First-principles data

[r2SCAN+rVV10] Cl-terminated Si(100)-(2×1), one Cl per dimer atom, after substituting F for 1.7 Cl per nm², surface unit cell of 1.18 nm² (remark: this method missed its lab check on level shifts): vacuum level offset between the modified and unmodified surfaces (modified minus unmodified), referenced to the bulk-like region of the slab = 0.11 eV
[RPBE//r2SCAN+rVV10] otherwise clean, siloxane-terminated (0001) surface of α-quartz SiO2 at an adsorbed HCl coverage of 4.9 nm⁻², surface unit cell of 1.44 nm² (remark: a rebuilt layer, which a real surface needn't reach): vacuum level offset between the modified and unmodified surfaces (modified minus unmodified), referenced to the bulk-like region of the slab = -0.58 eV